First-principles data

Mg3O4Zn in C2/m, (010) slab, film 7.6 angstroms in thickness | PBE+D3(BJ) | valence band maximum below the vacuum level: 4.59 eV